Calculations on the reaction [C5H7O2]* + Ru(tmm)(CO)3 → [C5H7O2]Ru(tmm)(CO)2* + CO (Ru(tmm)(CO)3 = tricarbonyl(trimethylenemethane)ruthenium) at a full inhibitor layer of acetylacetone (enol) (bound by Hacac + NH2* → C5H7O2* + NH3; 3.4 per nm²) on a-Si3N4 with 4.3 NH2/nm² and 4.3 NH/nm² (surface cell area 1.16 nm²) with ωB97M-V//r2SCAN+rVV10 (remark: not checked against measurements; its edge-sharing tetrahedra may be unusually reactive; one patch of a glass that a learned potential made; the slab has a lower form) yield an energy change of reaction from isolated reactants to adsorbed products of 0.49 eV and a net reaction energy with reactants and products at infinite separation of 0.65 eV.

Calculations on the dissociation step *CH3C(C)(CH3)NH2 → *CH3C(C)CH3 + *NH2 on the (111) facet of Ir with optB88-vdW//rev-vdW-DF2 (remark: not checked against measurements) yield a reaction energy at infinite separation of the adsorbed species of -0.21 eV.

With r2SCAN+rVV10, we obtain for the reaction O-H* + MoO2(acac)2 → O-MoO(OH)(acac)2* (MoO2(acac)2 = bis(acetylacetonato)dioxomolybdenum) on amorphous TiO2 with 4.1 OH/nm² (surface cell area 1.46 nm²) (remark: not checked against measurements; one patch of a glass that a learned potential made) an energy change of reaction from isolated reactants to adsorbed products of -1.28 eV.

With rev-vdW-DF2//r2SCAN+rVV10, we obtain for the reaction AsH2* + H* → AsH* + H2(g) (elimination from an adsorbed fragment; the group's H leaves with the other site's H) at a threefold atom at the trench's edge and the dimer atom that it bears (Ga-AsH2 and As-H) on otherwise clean GaAs(001)-β2(2×4) (2.55 nm² cell) (remark: not checked against measurements; the path's product lies well above the lowest) a reaction energy including product desorption of 1.56 eV, a reaction energy with products still adsorbed of 1.52 eV and a desorption energy E_des (gaseous product) of 0.05 eV.

With r2SCAN+rVV10, we obtain for the reaction O-[C4H12NSi]* + Mo(NMe2)4 → O-Mo(NMe2)3* + [C4H12NSi]NMe2 (Mo(NMe2)4 = tetrakis(dimethylamido)molybdenum) at a full inhibitor layer of bis(dimethylamino)dimethylsilane (bound by SiMe2(NMe2)2 + H* → SiC4H12N* + C2H7N; 1.8 per nm²) on amorphous Al2O3 with 7.2 OH/nm² (surface cell area 1.11 nm²) (remark: not checked against measurements; its electronic state is in doubt; one patch of a glass that a learned potential made; the slab has a lower form) an energy change of reaction from isolated reactants to adsorbed products of 1.33 eV.

With RPBE//rev-vdW-DF2, we obtain for *CH3CH2CH2CH2 → *CH3CH2CHCH2 + *H over Rh(211) (remark: not checked against measurements) a reaction energy at infinite separation of the adsorbed species of -0.34 eV.

With RPBE//rev-vdW-DF2, we obtain for the reaction CH3C* → CH3* + C* on Al-terminated Al3Ti(110) (remark: not checked against measurements) a reaction energy at infinite separation of the adsorbed species of 0.69 eV.

With r2SCAN+rVV10, we obtain for the reaction O-H* + HfI4 → O-HfI3* + HI at a full inhibitor layer of acetylacetone (enol) (bound by Hacac + OH* → C5H7O2* + H2O; 3.3 per nm²) on amorphous HfO2 with 6.7 OH/nm² (surface cell area 1.19 nm²) (remark: not checked against measurements; a surface atom is drawn up, over an unknown barrier; one patch of a glass that a learned potential made) an energy change of reaction from isolated reactants to adsorbed products of 0.06 eV and a net reaction energy with reactants and products at infinite separation of 0.45 eV.